DFT-r2SCAN gives substitutional Mn (Ni site) at the (111) twin boundary of NiSi in the MnP structure (areal solute density 0.88 atoms/nm²) a minimum Mn-Si distance of 2.42 angstrom, a minimum Mn-Ni distance of 2.71 angstrom, an expansion normal to the boundary relative to the clean boundary of 0.01 angstrom and a μ(Mn solute) of 2.78 μB.